Simulation summary

compound	space group	method	remark	result
Cs2AsCl5	I4mm	TPSS	-	direction-averaged hole mass mh (harmonic mean) 3.409 m_0
MgTiRhGa	F-43m	LDA (VWN)	-	direction-averaged hole mass mh (harmonic mean) 0.914 m_0
MgZnSn2O6	Imm2	LDA	doubtful	direction-averaged hole mass mh (harmonic mean) 1.351 m_0
Na3Ag3Sb2	R-3m	r²SCAN+rVV10	-	direction-averaged hole mass mh (harmonic mean) 0.316 m_0
Al8AsN7	F-43m	r²SCAN+rVV10	-	direction-averaged hole mass mh (harmonic mean) 0.476 m_0
TeSe3O8	Ama2	PBEsol+D3(BJ)	doubtful	direction-averaged hole mass mh (harmonic mean) 1.496 m_0
Ag2Bi2O2SSe	P4mm	PBEsol	-	direction-averaged hole mass mh (harmonic mean) 0.378 m_0
ScBS3	R-3c	PBEsol	-	direction-averaged hole mass mh (harmonic mean) 0.528 m_0; isotropic shear modulus μ (Hill approximation) 33.05 GPa; aggregate Young's modulus Y (VRH) 86.89 GPa; elastic stiffness c11 145.6 GPa; elastic stiffness c12 68.75 GPa
BaCdOTe	P63mc	mTASK	-	direction-averaged hole mass mh (harmonic mean) 0.421 m_0
Ba2GaNbO6	Fm-3m	r²SCAN	doubtful	direction-averaged hole mass mh (harmonic mean) 1.318 m_0
Li3NbO4	I-42m	PBEsol	doubtful	direction-averaged hole mass mh (harmonic mean) 2.193 m_0
HgPb3S3Se	R3m	PBEsol	-	direction-averaged hole mass mh (harmonic mean) 0.608 m_0
RhSc2AlS6	R-3	vdW-DF2	-	direction-averaged hole mass mh (harmonic mean) 0.825 m_0; isotropic shear modulus μ (Hill approximation) 35.19 GPa; aggregate Young's modulus Y (VRH) 89.41 GPa; elastic stiffness c11 120.5 GPa; elastic stiffness c12 38.98 GPa; elastic stiffness c13 42.28 GPa
Ba2SrSO6	Fm-3m	r²SCAN	doubtful	direction-averaged hole mass mh (harmonic mean) 2.186 m_0
Cd3HgS3Se	Amm2	LDA	doubtful: the gap is so narrow that the bands may be inverted	direction-averaged hole mass mh (harmonic mean) 0.095 m_0
Co2SbAsTe2	P21	PBEsol+U	doubtful: the gap is so narrow that the bands may be inverted	direction-averaged hole mass mh (harmonic mean) 0.248 m_0
NaRb2TlCl6	R-3	HISS	doubtful	direction-averaged hole mass mh (harmonic mean) 1.819 m_0
Pb2CdSnSe4	R-3m	BEEF-vdW	-	direction-averaged hole mass mh (harmonic mean) 0.295 m_0
Mg2CdZnS4	P-4m2	LDA	doubtful	direction-averaged hole mass mh (harmonic mean) 0.467 m_0
Ca4MgTe4S	Immm	PBEsol	-	direction-averaged hole mass mh (harmonic mean) 0.576 m_0; isotropic shear modulus μ (Hill approximation) 27.58 GPa; aggregate Young's modulus Y (VRH) 68.60 GPa; highest Γ-point phonon frequency of the simulation cell 265.3 cm⁻¹; Poisson's ratio νH in the Hill approximation 0.244; longitudinal acoustic velocity (polycrystalline average) 4.379 km/s
Mg3Zn3S4Se2	P4mm	r²SCAN	-	direction-averaged hole mass mh (harmonic mean) 0.572 m_0
Y2Ag2Se3S	Cm	r²SCAN	-	direction-averaged hole mass mh (harmonic mean) 0.686 m_0; highest Γ-point phonon frequency of the simulation cell 276.2 cm⁻¹; alloy formation enthalpy from the C2/m parent compounds YAgS2 and YAgSe2 2.715 meV atom⁻¹
SrAg2S2	I41/amd	r²SCAN	-	direction-averaged hole mass mh (harmonic mean) 0.509 m_0
BiTeF	P63mc	PBEsol	-	direction-averaged hole mass mh (harmonic mean) 0.451 m_0; isotropic shear modulus μ (Hill approximation) 9.44 GPa; aggregate Young's modulus Y (VRH) 25.49 GPa; elastic stiffness c11 72.37 GPa; elastic stiffness c12 25.93 GPa
MoSeTe	Pm	r²SCAN+D3(BJ)	-	direction-averaged hole mass mh (harmonic mean) 1.234 m_0
W4Se3STe4	Cm	rVV10	-	direction-averaged hole mass mh (harmonic mean) 1.243 m_0; isotropic shear modulus μ (Hill approximation) 25.54 GPa; aggregate Young's modulus Y (VRH) 63.89 GPa; highest Γ-point phonon frequency of the simulation cell 341.9 cm⁻¹; alloy formation enthalpy from the Pm parent compounds WSeTe and WSTe 2.345 meV atom⁻¹; Poisson's ratio νH in the Hill approximation 0.251
Na2AlGaSe4	I-42m	r²SCAN+SOC	doubtful	direction-averaged hole mass mh (harmonic mean) 0.665 m_0
Cs3FCl2	P-3m1	r²SCAN	doubtful	direction-averaged hole mass mh (harmonic mean) 2.603 m_0
Ca2CdSe3	Immm	r²SCAN	doubtful	direction-averaged hole mass mh (harmonic mean) 0.510 m_0
Na6AgAuO2	P-6m2	PBEsol	doubtful	direction-averaged hole mass mh (harmonic mean) 1.940 m_0
ScNbS4	C2/m	PBEsol	doubtful: the gap is so narrow that the bands may be inverted	direction-averaged hole mass mh (harmonic mean) 0.870 m_0
CsRbAu2Te2Se4	C2	r²SCAN+D3(BJ)-ATM	-	direction-averaged hole mass mh (harmonic mean) 0.741 m_0; alloy formation enthalpy from the C2/c parent compounds CsAuTeSe2 and RbAuTeSe2 3.509 meV atom⁻¹